DFT results

| formula | system | method | remark | longitudinal sound speed along c at open circuit [km/s] |
|---|---|---|---|---|
| wurtzite AlN with 41.7% Sc on the cation sublattice | (0001)-oriented film at -3% biaxial strain, single Al28Sc20N48 special quasirandom structure | DFT-LDA | not checked against measurements | 8.64 |
| wurtzite Al0.67Sc0.33N co-doped with Ca (8.33% of cation sites) and Hf (8.33% of cation sites) | cell and ions relaxed to zero stress, single Al24Sc16Hf4Ca4N48 SQS cell | HSE06 hybrid DFT | - | 7.38 |
| wurtzite AlN with Ga on 8.33% of the cation sites and Y on 8.33% of the cation sites | stress-free, one quasi-random Al40Ga4Y4N48 cell | DFT (PBEsol) | - | 9.49 |
| wurtzite Al0.67Sc0.33N with Zn on 4.17% of the cation sites and Si on 4.17% of the cation sites | stress-free, one quasi-random Al28Sc16Si2Zn2N48 cell | HSE06 hybrid DFT | - | 8.65 |